{"compound": "Cl diffusion along the coincidence interface of Rh(111) with two sheets of graphene", "system": "cell matching 13:16, misorientation 13.9°, strain on graphene -1.6%/-1.6%", "method": "rev-vdW-DF2", "remark": "the same calculation in r2SCAN missed its lab check; an idealized interface", "vacancy-mediated migration barrier of substitutional Cl on Rh sites along [-101], as an Cl–vacancy pair [eV]": 1.33, "vacancy-mediated migration barrier of substitutional Cl on Rh sites along [1-21], as an Cl–vacancy pair [eV]": 1.33, "activation energy for migration of the Cl interstitial or interstitialcy along [-101] [eV]": 0.64, "activation energy for migration of the Cl interstitial or interstitialcy along [1-21] [eV]": 0.64}